{"formula": "Hf₂O₉V₂", "sg": "Cmce, No. 64", "xc": "r²SCAN+U", "shear modulus [GPa]": 54, "Young's modulus [GPa]": 144}
{"formula": "NbO₂", "sg": "C2/m, No. 12", "xc": "r²SCAN+rVV10", "shear modulus [GPa]": 106, "Young's modulus [GPa]": 273, "lab value": "NbO2 (tetragonal, I41/a): shear modulus 97.7 GPa (298 K, Hill average from single-crystal constants, ultrasonic pulse)"}
{"formula": "CdP₂Sn", "sg": "Pna2₁, No. 33", "xc": "r2SCAN", "shear modulus [GPa]": 31, "Young's modulus [GPa]": 80}
{"formula": "AgCsIn₂Te₄", "sg": "P3₁21, No. 152", "xc": "r2SCAN", "shear modulus [GPa]": 12, "Young's modulus [GPa]": 31}
{"formula": "Ba₆O₈Pb", "sg": "Fm3̄m, No. 225", "xc": "r2SCAN", "shear modulus [GPa]": 35, "Young's modulus [GPa]": 91}
{"formula": "CaO2", "sg": "Immm", "xc": "r2SCAN", "shear modulus [GPa]": 42, "Young's modulus [GPa]": 111}
{"formula": "B₂NiO₆Ru", "sg": "R3̄, No. 148", "xc": "r²SCAN+U", "shear modulus [GPa]": 88, "Young's modulus [GPa]": 229}
{"formula": "CdMg₄S₅", "sg": "I4/m, No. 87", "xc": "r2SCAN", "shear modulus [GPa]": 52, "Young's modulus [GPa]": 128}
{"formula": "HgSrZn₄", "sg": "P6̄m2, No. 187", "xc": "r2SCAN", "shear modulus [GPa]": 30, "Young's modulus [GPa]": 77}
{"formula": "Al₅CrCu₂Mn₄Si₆", "sg": "P4mm, No. 99", "xc": "r2SCAN", "shear modulus [GPa]": 118, "Young's modulus [GPa]": 289}
{"formula": "AsGa₃P₂", "sg": "P6₃mc, No. 186", "xc": "r2SCAN", "shear modulus [GPa]": 54, "Young's modulus [GPa]": 133}
{"formula": "Cs₂O₃V", "sg": "Cmcm, No. 63", "xc": "r²SCAN+U", "shear modulus [GPa]": 13, "Young's modulus [GPa]": 36}
{"formula": "CsIr₂O₁₂RbTa₂", "sg": "Imm2, No. 44", "xc": "r2SCAN", "shear modulus [GPa]": 76, "Young's modulus [GPa]": 189}
{"formula": "Ca₂GeSe₃", "sg": "P3̄m1, No. 164", "xc": "r²SCAN+rVV10", "shear modulus [GPa]": 38, "Young's modulus [GPa]": 93}
{"formula": "BeCN₂", "sg": "I4̄2d, No. 122", "xc": "r²SCAN+rVV10", "shear modulus [GPa]": 56, "Young's modulus [GPa]": 145}
{"formula": "As₆Ga₂In₄Sr₃", "sg": "C2/c, No. 15", "xc": "r2SCAN", "shear modulus [GPa]": 35, "Young's modulus [GPa]": 87}
{"formula": "Ga₂PSe", "sg": "P3m1, No. 156", "xc": "r²SCAN+rVV10", "shear modulus [GPa]": 30, "Young's modulus [GPa]": 74}
{"formula": "Hf3Te2Se4", "sg": "P31m", "xc": "r²SCAN+rVV10", "shear modulus [GPa]": 23, "Young's modulus [GPa]": 55}
{"formula": "Cs₄Ge₆Mg₇Sb₁₀", "sg": "R3c, No. 161", "xc": "r²SCAN+rVV10", "shear modulus [GPa]": 21, "Young's modulus [GPa]": 52}
{"formula": "CdIn", "sg": "I4₁/a, No. 88", "xc": "r2SCAN", "shear modulus [GPa]": 10, "Young's modulus [GPa]": 28}
{"formula": "AlK₅O₄", "sg": "P2₁/c, No. 14", "xc": "r2SCAN", "shear modulus [GPa]": 17, "Young's modulus [GPa]": 44}
{"formula": "PSbSn", "sg": "Pbam, No. 55", "xc": "r²SCAN+rVV10", "shear modulus [GPa]": 18, "Young's modulus [GPa]": 46}
{"formula": "GaGeNO₂", "sg": "C2/m, No. 12", "xc": "r2SCAN", "shear modulus [GPa]": 98, "Young's modulus [GPa]": 254}
{"formula": "La4Nb4W5O27", "sg": "P4/mmm", "xc": "r2SCAN", "shear modulus [GPa]": 91, "Young's modulus [GPa]": 240}